{"compound": "Na2Zn2O3", "space_group": "P21/c", "method": "r2SCAN meta-GGA", "elastic constant (C11) [GPa]": 140, "elastic constant (C12) [GPa]": 53.4, "elastic constant (C13) [GPa]": 49.6, "elastic constant (C22) [GPa]": 117, "elastic constant (C23) [GPa]": 71.3, "elastic constant (C33) [GPa]": 134}
{"compound": "Bi3Te4O10Cl5", "space_group": "C2/m", "method": "r2SCAN+rVV10", "elastic constant (C44) [GPa]": 15.4, "elastic constant (C55) [GPa]": 11.4, "elastic constant (C66) [GPa]": 26.6, "elastic constant (C15) [GPa]": -1.6, "elastic constant (C25) [GPa]": -2.8, "elastic constant (C35) [GPa]": -7.4}
{"compound": "ZnSb2O6", "space_group": "P-31m", "method": "r2SCAN meta-GGA", "elastic constant (C11) [GPa]": 307, "elastic constant (C12) [GPa]": 152, "elastic constant (C13) [GPa]": 74.8, "elastic constant (C33) [GPa]": 168, "elastic constant (C44) [GPa]": 42.4, "elastic constant (C15) [GPa]": -18.5}
{"compound": "C13H21NaO4", "space_group": "P1", "method": "r2SCAN+rVV10", "elastic constant (C45) [GPa]": 0.0, "elastic constant (C46) [GPa]": 0.0, "elastic constant (C56) [GPa]": -0.6}